Simulation summary

Within r²SCAN+rVV10, B₆Sc₂Ta in #191 is found to have an E_form of -0.98 eV/atom.
NaNb₃O₈ in #11 was studied in r2SCAN meta-GGA, where its optical dielectric constant calculated with r2SCAN equals 3.29.
Mn5Rh in Cmmm was studied in r2SCAN meta-GGA, where its γ (most stable face and termination) equals 1.85 J/m² and its electron work function for the energetically most favorable surface orientation and termination equals 4.39 eV.
Within GGA-PBEsol, L12 FePt₃ in #221 (elements: metals) is found to have a minimum anti-site pair energy of 0.83 eV.